Q: What does HSE06 give for a tungsten dopant on a silicon site in 4H-silicon carbide (at the k site of Si, total magnetic moment 0 μ_B for q = +2 and 1 μ_B for q = +1)?
A: The trap level Et − Ev (2+/+) is 1.03 eV and the trap depth Ec − Et (2+/+) is 2.11 eV.

Q: What does PBE0-D3(BJ)//ωB97X-D3(BJ) give for the gas-phase ion-pair formation e⁻ + TiCl3(NHtBu) → TiCl2(NHtBu)⁺ (rearranged) + Cl⁻ + e⁻ (remark: not checked against measurements)?
A: The thermochemical reaction threshold ΔE(0 K) is 7.89 eV.